Computed values

compound, symmetry, system, functional, remark, result
LaNiCuGa, R3m, -, HSE12s+SOC, -, computed energy gap 0.00 eV
VRu3B, Pm-3m, -, SevenNet-0 (machine-learned potential), without LO-TO splitting, ω_max(Γ) 516 cm^-1
LiScPtSn, F-43m, +2% biaxial strain in the (001) plane, TPSS, -, average volume per atom 17.4 Å³/atom
CaMgLaGa, F-43m, -, vdW-DF-C09, -, density of states within about 0.2 eV of the Fermi energy 0.560 states/eV per atom; average band velocity magnitude at E_F 3.628 10⁵ m/s
Zr2TaNb5O12, P1, -, HSE06 hybrid DFT, doubtful: it includes the strain energy of another functional's geometry, ΔH_mix relative to ZrNb3O6 (R-3) and ZrTa3O6 (R-3) -2.401 meV per atom
Sc2Au2CuZnAl2, P-4m2, -, DFT (PBEsol), without LO-TO splitting, ω_max(Γ) 282 cm^-1
NaFePb2O6, R3, -, MACE-MPA-0 (machine-learned potential), -, Hill shear modulus 45.98 GPa; Young's modulus (Voigt–Reuss–Hill average) 118.5 GPa; C11 177.2 GPa; C12 81.09 GPa; C13 54.29 GPa; C33 127.0 GPa
Mg2CoZn2Hg, C2/m, -, vdW-DF3-opt2, -, computed energy gap 0.00 eV
K2SrCdBiSb, I2_12_12_1, keeping the K2CaCdBiSb lattice, DFT (PBEsol), -, "avg. NN distance r_NN 3.239 angstrom; ⟨d_NN⟩ (Sr site, 12-fold coordination) 3.504 angstrom"
BaCF, C2/m, "(001)-plane biaxial strain: +2.4%, cell clamped out of plane", r2SCAN meta-GGA, -, energy relative to the unstrained structure 8.162 meV per atom; mean in-plane stress (negative in compression) 2.389 GPa
LuGaNb2O8, Cm, -, DFT (PBEsol), -, electron effective mass 1.27 m₀
YSeI, Pmmn, -, optB88-vdW, without LO-TO splitting, ω_max(Γ) 197 cm^-1
Sr3PbSe4, P4/mmm, +1% biaxial strain in the (001) plane, HSE06 hybrid DFT, -, computed energy gap 1.82 eV
NbWS4, Amm2, -, vdW-DF-cx, -, average volume per atom 18.4 Å³/atom
OsB, Immm, -, HISS, -, density of states within about 0.2 eV of the Fermi energy 0.164 states/eV per atom; average band velocity magnitude at E_F 10.47 10⁵ m/s
ZrTiSb, P4/nmm, -, PET-MAD-S 1.6 (machine-learned potential), -, ΔH_f -0.72 eV atom⁻¹
MgSrAu2Zn2, P-3m1, -, SCAN+rVV10, -, computed energy gap 0.00 eV
Pb2GeSSe2, I4mm, -, HSE06 hybrid DFT, -, computed smallest direct gap 1.405 eV
LiIn2SbTe2, I-4m2, ε_biax = -1.5% in the (110) plane, r2SCAN meta-GGA, -, energy relative to the unstrained structure 1.912 meV per atom; mean in-plane stress (negative in compression) -0.616 GPa
Au2Cu, I4/mmm, -, r2SCAN meta-GGA, -, phonon-limited basal-plane resistivity at room temperature 3.398 micro-ohm cm; phonon-limited electrical resistivity ρ_c at room temperature 3.959 micro-ohm cm; λ_ep 0.220; mean free path of electrons at room temperature 26.37 nm
Zr4AlSiN2, P-6m2, -, DFT (PBEsol), -, wavenumber of the lowest-lying optical phonon at the Brillouin zone centre (negative if imaginary) 81.84 cm^-1; phonon-limited basal-plane resistivity at room temperature 25.62 micro-ohm cm; phonon-limited electrical resistivity ρ_c at room temperature 55.27 micro-ohm cm; λ_ep 0.482; mean free path of electrons at room temperature 5.297 nm
BaAu2O2, I4_1/amd, -, r2SCAN+D3(BJ)-ATM, -, low-frequency dielectric constant 17.3
Cd4Mg3Se2Te5, R3m, on the lattice of Hg4Mg3Se2Te5, DFT (PBEsol), without LO-TO splitting, ω_max(Γ) 295 cm^-1
GaSc3N3As, P3m1, -, r2SCAN meta-GGA, -, average volume per atom 16.1 Å³/atom
ordered Ga0.25Al0.75N, P3m1, -1.2% uniaxial strain parallel to [0001], PET-MAD-S 1.6 (machine-learned potential), -, average volume per atom 10.6 Å³/atom
WPt5, P-62m, -, SevenNet-0 (machine-learned potential), -, average volume per atom 15.7 Å³/atom
SnCSi, Imm2, ε_biax = -1.2% in the (001) plane, HSE06 hybrid DFT, -, computed energy gap 0.00 eV
TaNb3Au, Cm, -, MACE-MPA-0 (machine-learned potential), -, Hill shear modulus 51.87 GPa; Young's modulus (Voigt–Reuss–Hill average) 140.8 GPa; maximum zone-centre vibrational frequency of the computational cell 166.6 cm^-1; ΔH_mix relative to Ta4Au (I4/m) and Nb4Au (I4/m) 1.623 meV per atom; VRH Poisson's ratio 0.357; polycrystalline P-wave velocity 4.396 km s⁻¹
Rh3NiAl2, P4/mmm, -, r2SCAN meta-GGA, -, density of states within about 0.4 eV of the Fermi energy 0.496 states/eV per atom; spin polarization near E_F -54.93 %; maximum zone-centre vibrational frequency of the computational cell 378.2 cm^-1; largest local spin magnetic moment μ_spin 1.103 Bohr magnetons
Au2RuBr6, R-3, keeping the Ag2RuBr6 lattice, DFT (PBEsol), -, density of states within about 0.2 eV of the Fermi energy 1.124 states/eV per atom; spin polarization near E_F -5.29 %; largest local spin magnetic moment μ_spin 0.313 Bohr magnetons
RbBaSb, P6_3/mmc, -, DFT (PBEsol), -, Hill shear modulus 15.55 GPa; Young's modulus (Voigt–Reuss–Hill average) 38.38 GPa; C11 46.61 GPa; C12 20.92 GPa; C13 10.34 GPa
TaCoCuAl, F-43m, -, r2SCAN meta-GGA, -, polycrystalline P-wave velocity 5.281 km s⁻¹; polycrystalline shear wave velocity 2.494 km s⁻¹; Debye temperature Θ_D from the average sound velocity 353.4 K